Simulation summary

Formula  Case  Method  Remark  Result
amorphous indium gallium zinc oxide with an atomic ratio of In:Ga:Zn = 1:1:2  O atom (neighbours Zn at 1.91 Å (which has 4 O), In at 2.05 Å (5 O), In at 2.26 Å (6 O)), melt-quench model no. 1, without defects, 1 eV smearing, energy calibration from the experimental ZnO peak position  r²SCAN with half a core hole  such values missed their lab check; a learned potential made the glass  O K-edge onset energy (σ = 0.25 Mb) 530.80 eV; normalized first moment of the O K-edge XAS spectrum over 528–548 eV 538.35 eV; position of the 1st of 5 absorption peaks at the O K edge 533.8 eV; absorption peak position E_peak at the O K edge (peak 2 of 5) 536.4 eV; energy of the 3rd of 5 absorption maxima at the oxygen K edge 538.4 eV; energy of the 4th of 5 peaks in the oxygen K-edge X-ray absorption spectrum 540.3 eV
melt-quenched amorphous InGaZnO4 (quench rate 270 K/ps)  O atom (neighbours Ga at 1.80 Å (which has 4 O), Zn at 1.93 Å (5 O), In at 2.10 Å (6 O)), melt-quench model no. 2, without defects, 1 eV smearing, energy calibration from the experimental ZnO peak position  LAK with a full core hole on r²SCAN geometries  such values missed their lab check; a learned potential made the glass  O K-edge onset energy (σ = 0.25 Mb) 531.92 eV; normalized first moment of the O K-edge XAS spectrum over 528–548 eV 538.63 eV; position of the 1st of 2 absorption peaks at the O K edge 536.0 eV; absorption peak position E_peak at the O K edge (peak 2 of 2) 542.1 eV
amorphous In-Ga-Zn oxide (In:Ga:Zn = 3:1:1)  O atom (neighbours Zn at 1.99 Å (which has 4 O), In at 2.07 Å (5 O), In at 2.09 Å (5 O)), defect-free, quenched sample 2, 1 eV broadening, energy scale calibrated to ZnO's measured peak  r²SCAN with half a core hole  such values missed their lab check; a learned potential made the glass  O K-edge onset energy (σ = 0.25 Mb) 530.66 eV; normalized first moment of the O K-edge XAS spectrum over 528–548 eV 538.64 eV; position of the 1st of 3 absorption peaks at the O K edge 533.5 eV; absorption peak position E_peak at the O K edge (peak 2 of 3) 539.0 eV; energy of the 3rd of 3 absorption maxima at the oxygen K edge 543.4 eV
amorphous In-Ga-Zn oxide (In:Ga:Zn = 4:2:3)  O atom (neighbours Zn at 2.00 Å (which has 5 O), In at 2.10 Å (4 O), In at 2.30 Å (5 O), In at 2.31 Å (5 O); 2.6 Å from the defect) at an O vacancy (charge 0; the missing O was bonded to 1 In, 1 Ga and 1 Zn; nearest metals Ga at 1.6 Å, Zn at 1.7 Å, In at 2.3 Å, In at 3.0 Å and Zn at 3.1 Å), 1 eV broadening, energy scale calibrated to ZnO's measured peak  r²SCAN with a full core hole  such values missed their lab check; a learned potential made the glass  O K-edge onset energy (σ = 0.25 Mb) 531.03 eV; normalized first moment of the O K-edge XAS spectrum over 528–548 eV 538.19 eV; position of the 1st of 3 absorption peaks at the O K edge 534.7 eV; absorption peak position E_peak at the O K edge (peak 2 of 3) 537.5 eV; energy of the 3rd of 3 absorption maxima at the oxygen K edge 542.6 eV
amorphous ternary oxide containing indium and zinc in a mole ratio of 1 to 3  O atom (neighbours Zn at 1.89 Å (which has 4 O), Zn at 1.93 Å (4 O), Zn at 1.95 Å (4 O), Zn at 1.96 Å (4 O)), melt-quench model no. 4, without defects, 1 eV smearing, energy calibration from the experimental ZnO peak position  r²SCAN with a full core hole  such values missed their lab check; a learned potential made the glass  O K-edge onset energy (σ = 0.25 Mb) 532.27 eV; normalized first moment of the O K-edge XAS spectrum over 528–548 eV 539.09 eV; position of the 1st of 3 absorption peaks at the O K edge 535.0 eV; absorption peak position E_peak at the O K edge (peak 2 of 3) 537.9 eV; energy of the 3rd of 3 absorption maxima at the oxygen K edge 543.7 eV
am-In2O3  O atom (neighbours In at 2.06 Å (which has 6 O), In at 2.11 Å (6 O), In at 2.17 Å (5 O)), melt-quench model no. 3, without defects, 1 eV smearing, energy calibration from the experimental ZnO peak position  LAK with a full core hole on r²SCAN geometries  such values missed their lab check; a learned potential made the glass  O K-edge onset energy (σ = 0.25 Mb) 530.98 eV; normalized first moment of the O K-edge XAS spectrum over 528–548 eV 538.36 eV; position of the 1st of 3 absorption peaks at the O K edge 533.1 eV; absorption peak position E_peak at the O K edge (peak 2 of 3) 537.6 eV; energy of the 3rd of 3 absorption maxima at the oxygen K edge 540.2 eV
amorphous ternary oxide containing indium and gallium in a mole ratio of 1 to 1  O atom (of a hydroxyl; neighbours In at 2.17 Å (which has 5 O), In at 2.34 Å (6 O), In at 2.59 Å (7 O); H at 0.980 Å; 0.98 Å from the defect) at interstitial H (charge +1; as a hydroxyl; nearest metals In at 2.7 Å, In at 2.7 Å, In at 2.9 Å, Ga at 2.9 Å and In at 3.0 Å), broadened by 1 eV, energy scale aligned to the experimental peak of ZnO  LAK with a full core hole on r²SCAN geometries  such values missed their lab check; a learned potential made the glass  O K-edge onset energy (σ = 0.25 Mb) 533.22 eV; normalized first moment of the O K-edge XAS spectrum over 528–548 eV 539.15 eV; position of the 1st of 2 absorption peaks at the O K edge 537.2 eV; absorption peak position E_peak at the O K edge (peak 2 of 2) 539.4 eV
amorphous indium gallium zinc oxide with an atomic ratio of In:Ga:Zn = 4:1:1  O atom (of a hydroxyl; neighbours Ga at 1.96 Å (which has 4 O), In at 2.28 Å (5 O), In at 2.35 Å (5 O); H at 0.972 Å; 0.97 Å from the defect) at interstitial H (charge +1; as a hydroxyl; nearest metals Ga at 2.4 Å, In at 2.7 Å, In at 2.7 Å, Ga at 2.9 Å and Ga at 3.1 Å), broadened by 1 eV, energy scale aligned to the experimental peak of ZnO  LAK with a full core hole on r²SCAN geometries  such values missed their lab check; a learned potential made the glass  O K-edge onset energy (σ = 0.25 Mb) 533.97 eV; normalized first moment of the O K-edge XAS spectrum over 528–548 eV 539.19 eV; position of the 1st of 2 absorption peaks at the O K edge 535.8 eV; absorption peak position E_peak at the O K edge (peak 2 of 2) 539.4 eV
amorphous indium gallium zinc oxide with an atomic ratio of In:Ga:Zn = 2:1:2  O atom (neighbours Ga at 1.78 Å (which has 4 O), Ga at 1.91 Å (5 O), In at 2.15 Å (6 O)), melt-quench model no. 4, without defects, 1 eV smearing, energy calibration from the experimental ZnO peak position  LAK with a full core hole on r²SCAN geometries  such values missed their lab check; a learned potential made the glass  O K-edge onset energy (σ = 0.25 Mb) 532.44 eV; normalized first moment of the O K-edge XAS spectrum over 528–548 eV 539.03 eV; position of the 1st of 3 absorption peaks at the O K edge 534.3 eV; absorption peak position E_peak at the O K edge (peak 2 of 3) 537.9 eV; energy of the 3rd of 3 absorption maxima at the oxygen K edge 541.7 eV
amorphous indium gallium zinc oxide with an atomic ratio of In:Ga:Zn = 10:1:1  O atom (neighbours In at 2.07 Å (which has 5 O), In at 2.10 Å (6 O), In at 2.10 Å (6 O)), melt-quench model no. 2, without defects, 1 eV smearing, energy calibration from the experimental ZnO peak position  r²SCAN with a full core hole  such values missed their lab check; a learned potential made the glass  O K-edge onset energy (σ = 0.25 Mb) 531.40 eV; normalized first moment of the O K-edge XAS spectrum over 528–548 eV 537.96 eV; position of the 1st of 2 absorption peaks at the O K edge 533.4 eV; absorption peak position E_peak at the O K edge (peak 2 of 2) 539.0 eV
amorphous indium gallium zinc oxide with an atomic ratio of In:Ga:Zn = 3:1:2  O atom (neighbours Ga at 1.82 Å (which has 4 O), In at 2.11 Å (5 O), Zn at 2.18 Å (4 O), In at 2.22 Å (6 O); 1.58 Å from the defect) at an O vacancy (charge +2; the missing O was bonded to 1 In, 2 Ga and 1 Zn; nearest metals Zn at 2.0 Å, In at 2.1 Å, Ga at 2.2 Å, Ga at 2.3 Å and In at 3.7 Å), broadened by 1 eV, energy scale aligned to the experimental peak of ZnO  r²SCAN with half a core hole  such values missed their lab check; a learned potential made the glass; includes a lasting rearrangement of the glass  O K-edge onset energy (σ = 0.25 Mb) 531.82 eV; normalized first moment of the O K-edge XAS spectrum over 528–548 eV 539.06 eV; position of the 1st of 2 absorption peaks at the O K edge 534.3 eV; absorption peak position E_peak at the O K edge (peak 2 of 2) 540.1 eV
amorphous indium gallium zinc oxide with an atomic ratio of In:Ga:Zn = 5:1:6  O atom (neighbours Ga at 1.85 Å (which has 4 O), Zn at 2.03 Å (4 O), In at 2.13 Å (5 O); 3.26 Å from the defect) at an O vacancy (charge +2; the missing O was bonded to 3 In; nearest metals In at 2.3 Å, In at 2.5 Å, In at 3.0 Å, In at 3.2 Å and In at 3.3 Å), broadened by 1 eV, energy scale aligned to the experimental peak of ZnO  LAK with a full core hole on r²SCAN geometries  such values missed their lab check; a learned potential made the glass; includes a lasting rearrangement of the glass  O K-edge onset energy (σ = 0.25 Mb) 531.59 eV; normalized first moment of the O K-edge XAS spectrum over 528–548 eV 538.08 eV; position of the 1st of 2 absorption peaks at the O K edge 533.8 eV; absorption peak position E_peak at the O K edge (peak 2 of 2) 537.5 eV